According to r2SCAN+rVV10, CF4 on amorphous InGaZnO4 with 6.9 OH/nm² (coverage 0.86 per nm², intact) (remark: not checked against measurements; one small patch, and a learned potential made the glass; the surface is metastable, as it has a lower form) has an adsorption energy, negative when adsorption is favourable of -0.35 eV.